monoclinic FrCs$_2$I$_3$F$_6$ (C2/m) by r2SCAN meta-GGA -> lowest ω$_{opt}$(Γ) (< 0 if imaginary) 12.95 1/cm, mean electronic dielectric constant ε$_∞$ 2.700, direction-averaged n(0) 1.643
tetragonal CsNaMg$_2$As$_2$ (P4mm) by PBEsol+D3(BJ) -> cell volume per atom 26.5 A^3/atom
tetragonal CaCu$_2$SiAs (I4mm) by r2SCAN meta-GGA -> cell volume per atom 16.7 A^3/atom
trigonal CsGaNH (P3m1) by r2SCAN meta-GGA (remark: doubtful) -> effective mass of electrons 0.46 m_e